Computed values

| compound | system | method | remark | result |
|---|---|---|---|---|
| clean RuAl(110) slab | surface Ru atom (bonded to 6 Al and 4 Ru, and to C and O of the adsorbate; 0.1 Å above the adsorbate-free surface's top heavy atom) beside reacted HCOOH (split into CHO2 (on Al and Ru) and H (on Ru)), surface coverage 1.00 nm⁻² | PBEsol ΔSCF on r2SCAN+rVV10 geometries | its lab check passed, but had no case like this; its calibration, in a metal, may not carry over; other products may be lower | Ru 3d5/2 XPS peak position on a Fermi-referenced binding-energy scale calibrated with one measured line 278.76 eV |
| bare (0001)-oriented ruthenium surface | surface Ru atom (bonded to 9 Ru, and to 2 C of the adsorbate; level with the adsorbate-free surface's top heavy atom; one of 2 alike) beside the adsorbed product of the step Ru(EtCp)2 → C14H17Ru* + H* (Ru(EtCp)2 dissociates at a C-H bond of an ethyl's CH3), surface coverage 0.99 nm⁻² | RPBE ΔSCF on r2SCAN+rVV10 geometries | its lab check passed, but had no case like this; the product may have lower forms | Ru 3d5/2 XPS peak position on a Fermi-referenced binding-energy scale calibrated with one measured line 279.68 eV; Ru 3d5/2 core-level shift with respect to the substrate line -0.32 eV |